Simulation summary

Within DFT-r2SCAN, BeZrB [P-6m2] is found to have a modulus of rigidity (G) of 161.2 GPa and a Young's modulus of elasticity of 371 GPa.
Within DFT-r2SCAN, strontium orthosilicate [P-3m1] is found to have a modulus of rigidity (G) of 34 GPa and a Young's modulus of elasticity of 89 GPa.
theta-Ni2Si [P63/mmc] was studied in DFT-r2SCAN, where its modulus of rigidity (G) equals 68 GPa and its Young's modulus of elasticity equals 186 GPa. Experiment gives Ni2Si (Pnma) a Young's modulus of 160.88 GPa.
Within r2SCAN+U, CoCu2SiO5 [C2/m] is found to have a modulus of rigidity (G) of 44 GPa and a Young's modulus of elasticity of 118 GPa.
Within r2SCAN+rVV10, lithium aluminum selenide [Pna21] is found to have a modulus of rigidity (G) of 19 GPa and a Young's modulus of elasticity of 51 GPa.
Within DFT-r2SCAN, tetragonal potassium azide [I4/mcm] is found to have a modulus of rigidity (G) of 14 GPa and a Young's modulus of elasticity of 35 GPa.
calcium nitride [P-3m1] was studied in DFT-r2SCAN, where its modulus of rigidity (G) equals 28 GPa and its Young's modulus of elasticity equals 73 GPa.
Within DFT-r2SCAN, K2LiInF6 [Fm-3m] is found to have a modulus of rigidity (G) of 26 GPa and a Young's modulus of elasticity of 67 GPa.